First-principles data

## La₅Ir₂O₁₂ in C2/m
DFT-r2SCAN results
incompressibility: 141 GPa

## In₃₁MoTe₁₆S₃₂(111̄) slab in Cm
r2SCAN+rVV10 results
remark: may be polar
γ_surf: 0.54 J m-2

## MgZnSn₂As₄ in I4̄
the study of doping limits (r2SCAN+rVV10, against HSE06's band edges) results
n-type pinning energy below the CBM: -0.30 eV
p-type doping limit relative to the valence band maximum: 0.27 eV
doping limit (lesser of n-type and p-type): -0.30 eV

## Ba15SnO4F24 in Cm
PBE0 results
average volume per atom: 21.6 A^3/atom

## Tc2N in P63/mmc
DFT-r2SCAN results
formation enthalpy: -0.21 eV atom⁻¹

## YAl₁₆Sb₁₅O₄₈ in R3
optB86b-vdW results
total magnetic moment per atom: 0.00 μB per atom

## Na₂NiH₄ in I4/mmm
DFT-r2SCAN results
largest atomic magnetic moment: 0.84 μ_B
magnetization: 0.00 T
energy of the lowest non-ferromagnetic order relative to the ferromagnetic state: -110 meV per magnetic atom

## LiNdTiO₄(001) slab in P4/nmm
DFT-r2SCAN results
γ_surf: 1.02 J m-2

## CaB2O4 in Pbcn
DD-r2SCANH results
computed band-gap energy: 9.25 eV

## Pd13B2 in P-1, interstitial S
DFT-r2SCAN results
binding energy of a single interstitial S atom: -0.05 eV
relaxation volume of one S interstitial: 19.9 Å³
total magnetic moment of the cell with one extra S atom relative to the pristine cell: 0.00 μ_B

## Ta₄GaB(110) slab in P4/mcc
the study of adsorption in HSE06 (starting from r2SCAN's structures) results
HSE06 adsorption energy of H: -1.091 eV

## Sc11Ga20MoO48 in P1
DFT-r2SCAN results
average volume per atom: 10.7 A^3/atom

## CaZn₂O₃ in Immm
DFT-r2SCAN results
average volume per atom: 11.5 A^3/atom

## zinc-blende BePo in F4̄3m
r2SCAN+rVV10 results
density: 7.22 g/cc
signed distance to the hull of all other phases (positive above): -111 meV atom⁻¹
cohesive energy: 3.28 eV atom⁻¹
measured: density 7.3 g/cm³ (sphalerite)

## CaNdTe₂ in P4/nmm
r2SCAN+rVV10 results
incompressibility: 52 GPa

## MnVO₄ in Cmcm
r2SCAN+U results
largest atomic magnetic moment: 3.28 μ_B
magnetization: 0.00 T
energy of the lowest non-ferromagnetic order relative to the ferromagnetic state: -8 meV per magnetic atom